{"compound": "alpha-alumina", "space_group": "R-3c, #167", "system": "defect pair of Al-site Y and O-site Cl (YAl–ClO), charge 0, spin 1/2, about C1 symmetry, nucleus: Al with 5 O at 1.78 to 2.03 Å and 1 Cl at 2.12 Å, 4.15 Å from the atom with the most spin", "method": "r2SCAN on HSE06 geometries", "remark": "this charge is never the stable one; the isotropic part lacks core polarization", "isotropic ²⁷Al hyperfine coupling a [MHz]": 194, "axial ²⁷Al hyperfine coupling b (A∥ = a + 2b) [MHz]": 4.91}
{"compound": "wurtzite aluminum nitride", "space_group": "P6_3mc, #186", "system": "defect pair of Al-site Ga and Al-site B (GaAl–BAl), charge +1, spin 1/2, about C1 symmetry, nucleus: Al with 4 N at 1.86 to 1.88 Å, 1.88 Å from the atom with the most spin, the lower in isotropic coupling's size of 2 such", "method": "PBEsol on HSE06 geometries", "remark": "the isotropic part lacks core polarization", "isotropic ²⁷Al hyperfine coupling a [MHz]": -23.9, "axial ²⁷Al hyperfine coupling b (A∥ = a + 2b) [MHz]": 0.92}